Computed values

At the DFT-LDA level, MgSSe₄Zn₄ [R3m] shows a computed energy gap of 1.09 eV.

Measurements on MoB (Cmcm) find a band gap of 0 eV (β, metallic, no gap). According to GGA-PBE, β-molybdenum monoboride [Cmcm] has a computed energy gap of 0.00 eV.

According to r²SCAN, tungsten diarsenide(100) [C2/m] (16.0-Å-thick slab) has a computed energy gap of 0.00 eV.

At the DFT-LDA level, a (101̄0)-oriented slab of palladium ditelluride (≈10 Å thick, Te → Se substitution at the outermost Te sites) shows a computed energy gap of 0.00 eV.